Calculated properties

InSbTe₂ (112̄0) surface [R3m], 8.6 Å film by HSE → theoretical smallest direct gap 0.806 eV
Mo₄W₅ (100) surface [C2/m], 14.1 Å film by r²SCAN → surface energy 4.10 J/m2
Co₈InZr₃ [P3m1], Pd substituting for Co (site 2 of 4), 1 in 24 by r²SCAN → lattice constant a 4.886 Å, lattice constant c 8.178 Å, mean distance from the doped site to its 6 nearest neighbours 2.581 Å, change in volume per atom 1.073 %
Mg6Ir2Ag [P-3m1] by MACE-MPA-0 (machine-learned potential) → elastic constant C44 22.74 GPa, Poisson's ratio (Hill average) 0.340, longitudinal speed of sound in a polycrystal 4.265 km/s, transverse speed of sound in a polycrystal 2.098 km/s, elastic Debye temperature 270.9 K
InLaPdPt, (101̄0) surface slab, about 8 Å thick, with Ce for the outermost La by GGA-PBEsol → density of states within about 0.2 eV of the Fermi level 1.625 states/eV per atom, spin polarisation near the Fermi level 62.16 %, largest spin moment on one atom 0.820 μB
Ag₅Cl₅Hg₄P₈ [C2/m], neutral missing P atom (next to 1 Ag, 2 Hg and 1 P), 44-atom cell, from the pure elements by DFT-LDA (remark: doubtful: it includes the strain energy of another functional's geometry) → formation energy 2.70 eV
MnFePtNi3 [P4mm], (110) surface, 7.4 Å film by HSEsol → work function 4.47 eV
CoGeNb (001) surface [Pnma], 10.6 Å film by HSE03 → work function 3.96 eV
BC₃Sc₄Ta₂ [P1] by GGA-PBEsol → bulk modulus 138 GPa
Ag₂MgPt₅ (100) surface [I4/mmm], 3.9 Å film by vdW-DF3-opt1 (remark: doubtful: it includes the strain energy of another functional's geometry) → surface energy 1.95 J/m2
HgZn4Te5 [I-4m2], (100) surface, 8.7 Å film by HSE → ionization energy 5.55 eV
InSe₃Y (010) surface [P2₁/m], 6.2 Å film by r²SCAN → electron affinity 3.45 eV
Rb3TeF [Pm-3m], As substituting for Te, 1 in 7 by GGA-PBEsol → net spin moment of the cell 1 μB, largest spin moment on one atom 0.728 μB
Ti4VGe3 [I4/mcm], (101) surface, 6.6 Å film by r²SCAN → work function 3.80 eV
As₂SiSr, (110) surface slab, about 10 Å thick (on the ordered crystal's own axes) by HSE12 → theoretical band gap 1.90 eV
GaMgPd (101̄0) surface [P6̄2m], 14.9 Å film by PET-OMAD-S (machine-learned potential) → surface energy 1.12 J/m2